GGA-PBE gives a film with its surfaces parallel to the (001) planes of CdO (~7 Å thick, outermost Cd replaced by Cu) an electronic density of states near the Fermi level (within about 0.2 eV) of 0.817 states/eV per atom, a spin polarization ratio near the Fermi energy of -19.16 % and a maximum spin magnetic moment on a single atom of 0.329 μ_B.
GGA-PBEsol gives a neutral ruthenium-on-cobalt antisite (Ru(Co)) in Y2Ru3Co (R-3m) (24-atom cell, μi = μi(pure element)) an E_f of 0.02 eV.
GGA-PBEsol gives Co2Ni2GeSi3 (Amm2) a net magnetization of 0.07 Bohr magnetons per atom.
PET-OMAD-S (machine-learned potential) gives ordered Al0.5Ga0.5N (Cm) a cell volume per atom of 10.9 A^3/atom.
HSE06@PBE predicts that the (1 0 0) facet of Li2HfO3 (C2/m) (14.0 Å thin film) has a conduction band minimum below the vacuum level of 1.13 eV.
LAK gives a neutral chromium vacancy (V(Cr)) in CrN (I4/mmm) (32-atom cell, Cr-rich growth conditions) (remark: doubtful: it includes the strain energy of another functional's geometry) an E_f of 3.92 eV.
Measurements on SnS2 (P-3m1) find an ionisation energy of 6.44 eV (single crystal, 300 K, slight surface contamination, possible band bending, XPS). HSE06@PBE predicts that a sheet of 4H-SnS2 (P63mc) (1 layer) has an E_vac − E_VBM of 7.32 eV.
GGA-PBE gives substitutional aluminum on the silicon site (Al(Si)) in stishovite (SiO2) (P42/mnm) (site fraction 1/8) a lattice parameter a of 4.256 Å, a cell parameter along the c axis of 2.711 Å, an average bond length at the dopant site (6 nearest neighbors) of 1.873 Å and a relative change in volume per atom of 1.727 %.